First-principles data

Compound	Symmetry	System	Method	Result
Mo3N2	R-3m	(0001) surface, ending in half a plane of N over Mo	r²SCAN	mean E_surf 2.72 J/m²; average isotropic surface stress (positive = tensile) -1.6 N/m
ZrRh4Zn2Ga	P4/mmm	(101) surface, ending in Rh over 2 Zn and, on the other side, ending in Rh over ZrGa	r²SCAN	mean E_surf 2.35 J/m²; average isotropic surface stress (positive = tensile) 2.2 N/m
lacunar spinel AlMo4S8	F-43m	(100)-oriented surface, outermost layer 4 S, subsurface 2 Mo	r²SCAN	mean E_surf 0.47 J/m²; average isotropic surface stress (positive = tensile) 0.9 N/m
Bi4InS7	Cm	(001) surface, ending in Bi over S and, on the other side, ending in S over Bi	r2SCAN+rVV10	mean E_surf 0.34 J/m²; average isotropic surface stress (positive = tensile) 0.3 N/m
α-manganese tetrafluoride	-	(110)-oriented surface, outermost layer half a layer of F, subsurface half a layer of F, F and F and, on the other side, outermost layer 2 F, subsurface half a layer of F, half a layer of F and 2 Mn	r2SCAN+U	mean E_surf 0.38 J/m²; energy of occupied surface states above the valence band maximum 0.92 eV; average isotropic surface stress (positive = tensile) 0.2 N/m
Al3C3Cr4Sc2	C2/c	(110)-oriented surface, outermost layer C, subsurface Sc and, on the other side, outermost layer Sc, subsurface Al	r²SCAN	mean E_surf 2.31 J/m²; average isotropic surface stress (positive = tensile) 0.8 N/m
ordered BaZr0.75Ti0.25O3	P4/mmm	(101)-oriented surface, outermost layer O (out of ZrO2), subsurface Ba (out of BaO), O (out of TiO2), Ba (out of BaO) and ZrO2 and, on the other side, outermost layer O (out of BaO), subsurface TiO (out of TiO2), O (out of BaO), ZrO (out of ZrO2) and BaO	r²SCAN	mean E_surf 1.27 J/m²; energy of occupied surface states above the valence band maximum 0.90 eV; average isotropic surface stress (positive = tensile) 1.2 N/m
AuGeSm	P63mc	(10-12)-oriented surface, outermost layer half a layer of Au, subsurface Ge and 2 Sm and, on the other side, outermost layer half a layer of Au, subsurface Ge	r²SCAN	mean E_surf 1.16 J/m²; average isotropic surface stress (positive = tensile) 0.6 N/m
ErMn2Si2	I4/mmm	(001)-oriented surface, outermost layer Er, subsurface Si and, on the other side, outermost layer Si, subsurface 2 Mn	r²SCAN	mean E_surf 1.99 J/m²; average isotropic surface stress (positive = tensile) -0.2 N/m
Sc2ZrN	Immm	(011) surface, ending in Sc over N and, on the other side, ending in Zr over Sc	r²SCAN	mean E_surf 1.66 J/m²; average isotropic surface stress (positive = tensile) 1.7 N/m
Cu2GaLaO7Sr2	Ima2	(611)-oriented surface, outermost layer O, subsurface 2 O and O and, on the other side, outermost layer 2 O, subsurface 3 O	r²SCAN	mean E_surf 1.05 J/m²; average isotropic surface stress (positive = tensile) 0.8 N/m
BCu2InSe4	I-4	(101)-oriented surface, outermost layer Cu, subsurface Se and, on the other side, outermost layer Se, subsurface B	r²SCAN	mean E_surf 0.31 J/m²; average isotropic surface stress (positive = tensile) 0.3 N/m
Rb2KFeF6	Fm-3m	(100) surface, ending in KFeF4 over F and, on the other side, ending in F over 2 Rb	r2SCAN+U	mean E_surf 0.42 J/m²; energy of occupied surface states above the valence band maximum 0.58 eV; offset of the empty surface band minimum below the bulk CBM 0.33 eV; average isotropic surface stress (positive = tensile) 0.5 N/m
L12 TiPt3	Pm-3m	(100) surface, ending in TiPt over 2 Pt and, on the other side, ending in 2 Pt over TiPt	r²SCAN	mean E_surf 2.34 J/m²; average isotropic surface stress (positive = tensile) 3.2 N/m
N7OTi8	Fm-3m	(100)-oriented surface, outermost layer Ti, subsurface Ti2N4 and, on the other side, outermost layer Ti4ON3, subsurface Ti	r²SCAN	mean E_surf 1.53 J/m²; average isotropic surface stress (positive = tensile) 4.5 N/m
Ni5Sc	P6/mmm	(0001)-oriented surface, outermost layer 3 Ni, subsurface ScNi2 and, on the other side, outermost layer ScNi2, subsurface 3 Ni	r²SCAN	mean E_surf 2.23 J/m²; average isotropic surface stress (positive = tensile) 1.2 N/m